Calculated properties

Formula	Symmetry	Case	Functional	net spin moment [Bohr magnetons per atom]
L10 NiFe(110) slab	-	d_slab = 5.3 Å	PBE	1.75
Ta3HfMn2Sb2	Pm	-	PBEsol	0.35
Ni2SbPS6	P31m	sheet, 1 layer	rev-vdW-DF2	0.20
ThCr2Si2-type LaCo2P2	I4/mmm	(101) surface, 10.6 Å film	PBE	0.01